[r²SCAN] Li3AlW2O9 [P3c1]: density = 6.43 g/cm³, energy above competing phases = 26 meV/atom, cohesive energy = 5.86 eV/atom
[r²SCAN] HgRbF3 [P21/m]: density = 4.53 g/cm³, energy above competing phases = 81 meV/atom, cohesive energy = 2.86 eV/atom
[r²SCAN] RuSi2P2 [Cc]: density = 4.55 g/cm³, energy above competing phases = 106 meV/atom, cohesive energy = 4.87 eV/atom
[PBEsol] Cd2AgPd [Fm-3m]: density = 10.57 g/cm³, states at Fermi level = 0.30 per eV per atom
[r²SCAN] PdMg2B2 [R-3m]: density = 4.77 g/cm³, cohesive energy = 4.27 eV/atom, states at Fermi level = 0.265 per eV per atom
[rev-vdW-DF2] Sn2AlCl7 [P31m]: density = 2.86 g/cm³
[r²SCAN] SrLi6Si [R-3m]: density = 1.46 g/cm³, cohesive energy = 2.10 eV/atom, states at Fermi level = 0.268 per eV per atom
[r²SCAN] BiRbO2 [C2/c]: density = 6.29 g/cm³
[r²SCAN] double perovskite MgLa2GeO6: density = 6.66 g/cm³, energy above competing phases = -22 meV/atom, cohesive energy = 6.17 eV/atom
[r²SCAN] gillardite (Cu3NiO6H6Cl2): density = 3.76 g/cm³, energy above competing phases = -14 meV/atom, cohesive energy = 3.75 eV/atom
[r²SCAN+rVV10] HgCsCl3 [I4/mcm]: density = 4.85 g/cm³, energy above competing phases = -8 meV/atom, cohesive energy = 2.59 eV/atom
[r²SCAN] NaMgAlCN2F4 [Pnma]: density = 2.74 g/cm³, cohesive energy = 5.15 eV/atom
[r²SCAN+rVV10] Au6CaP2 [I4/mmm]: density = 13.25 g/cm³, energy above competing phases = 107 meV/atom, cohesive energy = 3.83 eV/atom, states at Fermi level = 0.30 per eV per atom
[r²SCAN+rVV10] LiNaS [P63/mmc]: density = 1.98 g/cm³, energy above competing phases = 51 meV/atom, cohesive energy = 3.30 eV/atom
[r²SCAN] Sn2Na2O5 [Cmcm]: density = 5.42 g/cm³, energy above competing phases = 36 meV/atom, cohesive energy = 4.41 eV/atom
[PBE] HfKS2 [R-3m]: density = 5.25 g/cm³, energy above competing phases = 33 meV/atom, cohesive energy = 4.82 eV/atom, states at Fermi level = 0.36 per eV per atom